{"compound": "amorphous In-Zn-O with In:Zn = 1:3", "system": "Zn atom (bonded to 4 O; 2.87 Å from the defect) at interstitial H (charge -1; as H on metal; nearest metals Zn at 1.6 Å, Zn at 1.9 Å, In at 2.7 Å, Zn at 2.9 Å and Zn at 2.9 Å)", "method": "r2SCAN", "remark": "not checked against measurements; a learned potential made the glass; usually not the lowest form at this charge; includes a lasting rearrangement of the glass; without the cell's charged background, about 0.2 eV higher per unit of positive charge; with the core hole its sign may differ", "initial-state zinc 1s core-electron binding energy minus its mean value in the film without defects [eV]": -0.02, "Zn 1s binding energy shift in the initial-state approximation, relative to the same atom without the defect [eV]": -0.06}
{"compound": "aqueous-phase HCl attack cleaving the Ge–N linkage of the Ge(OH)3-NHGe(OH)3 cluster representing an oxidized germanium nitride surface", "system": "3 additional explicit water molecules, 1 M preassociated etchant, associative pathway", "method": "ωB97M-V/C-PCM//B3LYP-D4", "remark": "this method missed its lab check", "Gibbs free energy barrier at 25 °C (largest rise from the reactants or any preceding minimum) [kJ mol⁻¹]": 25.6, "log10 of the pseudo-first-order Eyring rate constant per bond in s⁻¹ at 25 °C and 1 mol/L preassociated etchant": 8.3}
{"compound": "amorphous SiO2 with 4.1 OH per nm²", "system": "(1,3-cyclohexadiene)(p-cymene)ruthenium adsorbed on a full inhibitor layer of bis(dimethylamino)dimethylsilane (bound by SiMe2(NMe2)2 + H* → SiC4H12N* + C2H7N; 2.1 per nm²), less one molecule per cell,, 1.45 nm² cell", "method": "transition-state theory on optB88-vdW//r²SCAN+rVV10", "remark": "not checked against measurements; one patch of a glass that a learned potential made; the reference layer relaxed to a lower form; the slab has a lower form; with estimated vibrations", "Arrhenius activation energy of molecular desorption at 250 °C [eV]": 1.18, "log10[k_des,mol (s⁻¹)] at 150 °C": 4.8, "log10[k_des,mol (s⁻¹)] at 250 °C": 7.5, "log10[k_des,mol (s⁻¹)] at 350 °C": 9.3}
{"compound": "Si dangling bond (backed by one Ge, one O and one Si) near the interface of HfO2/SiO2 on Si0.75Ge0.25(001) strained to Si", "system": "0.6 Å into the Si0.75Ge0.25 from interface 1, the upper (001) face of Si0.75Ge0.25 against SiO2, total charge 0, reaction: Si-H + H′2 → Si-H′ + HH′", "method": "r²SCAN+rVV10", "remark": "one path at one site in one model; more than one step, with one saddle converged; the same calculation in HSE06 missed its lab check", "energy of the activated complex (ref. charge-neutral passivated site alone and free H2) [eV]": 2.27}
{"compound": "Al3Ti", "space_group": "I4/mmm", "system": "Co on Al's site, the 4d Al site, D022 structure", "method": "PBEsol", "remark": "it's magnetic in only some functionals", "m_loc(Co defect), sign relative to the total moment of the cell [μ_B]": 0.00}
{"compound": "CoCp2 adsorbed on β-Si3N4(0001) with 6.0 NH2 and 6.0 NH per nm²", "system": "coverage 0.67 per nm², intact", "method": "HSE06-D3//r²SCAN+rVV10", "remark": "not checked against measurements", "energy of adsorption, negative when adsorption is favorable [eV]": -0.56}
{"compound": "interstitial H in amorphous Ga-Zn oxide (Ga:Zn = 5:1)", "system": "174-atom sample no. 4", "method": "HISS + transition-state theory with r²SCAN prefactors", "remark": "a learned potential made the glass; the activation energy is too high, to judge by measurements", "lg(D / cm² s⁻¹) at 100 °C, Fermi level at E_C, with trapping at charge -1": -24.1, "lg(D / cm² s⁻¹) at 200 °C, Fermi level at E_C, with trapping at charge -1": -19.3, "lg(D / cm² s⁻¹) at 300 °C, Fermi level at E_C, with trapping at charge -1": -16.1, "lg(D / cm² s⁻¹) at 400 °C, Fermi level at E_C, with trapping at charge -1": -13.8}
{"compound": "amorphous InGaZnO4 with 6.9 OH groups/nm²", "system": "surface O atom (bonded to Ga, and to Si of the adsorbate; 0.4 Å above the adsorbate-free surface's top heavy atom) beside the adsorbed product of the step O-H* + Si2Cl6 → O-Si(SiCl3)Cl2* + HCl (SiCl3 = trichlorosilyl), adsorbed at a surface density of 0.86 × 10¹⁴ per cm²", "method": "HSE06 ΔSCF on r²SCAN+rVV10 geometries", "remark": "its lab check passed, but had no case like this; one small patch, and a learned potential made the glass; the surface is metastable, as it has a lower form; the product may have lower forms", "O 1s binding energy (referenced to the vacuum level of the adsorbate-free surface, calibrated to one measured line) [eV]": 536.48, "O 1s BE shift from the substrate signal [eV]": 1.94}
{"compound": "the reaction SiH2N(CH3)2* → N(CH3)2* + SiH2* on Si-terminated C54-TiSi2(111)", "method": "harmonic transition-state theory on optB88-vdW//rev-vdW-DF2", "remark": "the same calculation in rev-vdW-DF2 missed its lab check on barriers", "log10(k_f/s⁻¹) at 200 °C": 6.9, "log10(k_f/s⁻¹) at 300 °C": 8.2, "log10(k_f/s⁻¹) at 400 °C": 9.0, "log₁₀(k_−1/s⁻¹), reverse step, per site with θ = 1 for each reacting adsorbate, T = 300 °C": 10.3}
{"compound": "thermal ALD of RhAl on Al/Rh-terminated RhAl(110) from Rh(acac)3, then AlH3(N(CH3)3)", "system": "doses: 10 Pa for 2 s then 100 Pa for 10 s, with 5 s purges, acac: acetylacetonate", "method": "a mean-field microkinetic model on optB88-vdW//rev-vdW-DF2 (worse than guessing on published processes)", "remark": "this model missed its lab check; the model has no sink for the precursor's carbon, so any that stays limits growth; the cycles deposit an excess of the co-reactant's metal, with solid Al2O3 favoured; the co-reactant alone keeps depositing its own metal", "net growth per cycle of aluminum at a deposition temperature of 100 °C [atoms/nm²]": 120, "net growth per cycle of rhodium at a deposition temperature of 100 °C [atoms/nm²]": 0.00, "net growth per cycle of aluminum at a deposition temperature of 200 °C [atoms/nm²]": 65000, "net growth per cycle of rhodium at a deposition temperature of 200 °C [atoms/nm²]": 0.00, "net growth per cycle of aluminum at a deposition temperature of 300 °C [atoms/nm²]": 3.9e+06, "net growth per cycle of rhodium at a deposition temperature of 300 °C [atoms/nm²]": 0.00}
{"compound": "amorphous indium gallium zinc oxide with an atomic ratio of In:Ga:Zn = 1:1:4", "system": "O atom (neighbours Zn at 1.90 Å (which has 4 O), Zn at 1.95 Å (4 O), Zn at 1.97 Å (4 O), Zn at 2.10 Å (4 O); 3.32 Å from the defect) at an O vacancy holding one H (charge 0; as H on metal; the missing O was bonded to 4 Zn; nearest metals Zn at 1.5 Å, Zn at 2.3 Å, Zn at 2.9 Å, Zn at 3.1 Å and Zn at 3.2 Å)", "method": "LAK on r²SCAN geometries", "remark": "not checked against measurements; a learned potential made the glass; it may ionize in a larger cell; this form is never the stable one in HSE06", "isotropic ¹⁷O hyperfine constant a_iso [MHz]": -45.8, "principal ¹⁷O hyperfine coupling constant of smallest magnitude [MHz]": -39.4, "principal ¹⁷O hyperfine coupling constant of intermediate magnitude [MHz]": -39.5, "¹⁷O hyperfine principal value (largest in magnitude) [MHz]": -58.3}
{"compound": "the aqueous cleavage of the Si-Cl bond of SiCl3-Cl by HF2⁻", "system": "3 further explicit waters, etchant at 1 mol/L, associative path", "method": "DLPNO-CCSD(T)/CBS//B3LYP-D4 plus ωB97M-V/SMD solvation", "remark": "this method missed its lab check", "G(reactant complex) − G(separated reactants) at 25 °C [kJ mol⁻¹]": 35.6, "ΔG_TS1 relative to the sum of the isolated reactants (Si–F bond making, T = 25 °C) [kJ mol⁻¹]": 45.7, "ΔG(INT) vs. separated reactants (adduct, 25 °C) [kJ mol⁻¹]": -20.5, "Gibbs free energy of TS2 (Si–Cl bond cleavage) relative to the separated reactants at 25 °C [kJ mol⁻¹]": -9.8, "ΔG(separated reactants → product complex) at 25 °C [kJ mol⁻¹]": -73.1}
{"compound": "transition state 2 of the Ga(OH)2(H2O)-PH2 + OH⁻ reaction in aqueous solution (Ga–P scission, cluster model of GaP)", "system": "4 further explicit waters, etchant at 1 mol/L, hydrolysis; at this point: H transfer", "method": "ωB97M-V/SMD//B3LYP-D4", "IAO net charge q(Ga) of the central atom [e]": 1.36, "leaving P atom charge (IAO) [e]": -0.53}
{"compound": "pristine Si–Co–Si-terminated (111) surface of CoSi2", "system": "etch step ClF3(g) → Cl (on 1 Co and 1 Si) + 3 F (each on 1 Si) (ClF3 breaking its Cl-F bond), simulation cell with a 1.10 nm² cross-section parallel to the surface", "method": "r²SCAN+rVV10", "remark": "not checked against measurements; other bonds change too", "reaction energy from the separated reactants to the product [eV]": -12.68}
{"compound": "diamond (carbon)", "system": "point defect Cl_C, charge 0, spin 3/2, about C2v symmetry, nucleus: C with 4 C at 1.51 to 1.58 Å, 3.2 Å from the atom with the most spin, mean of 4 alike", "method": "DD-PBE0 on HSE06 geometries", "remark": "the ground state is unsure", "isotropic HFCC for ¹³C [MHz]": 8.49, "axial component b of the carbon-13 hyperfine tensor (A∥ = a + 2b) [MHz]": 0.47, "atomic spin population (Voronoi partitioning) [electrons]": 0.013}
{"compound": "OH-covered wurtzite ZnO(0001) with 5.6 bridging OH groups per nm²", "system": "reaction O-H* + SiH(NMe2)3 → O-SiH(NMe2)2* + HNMe2 (first ligand exchange), cell cross-section 1.08 nm² parallel to the surface", "method": "r²SCAN+rVV10", "remark": "not checked against measurements; the polar slab has an unscreened field", "adsorption energy prior to reaction, negative for binding [eV]": -1.36, "reaction energy ΔE, separated reactants → separated products [eV]": -0.02, "reaction energy from separated reactants to separated products, best site found [eV]": -1.41, "E_rxn with the gaseous product still adsorbed, relative to the separated reactants [eV]": -0.71, "desorption energy of the volatile product [eV]": 0.69}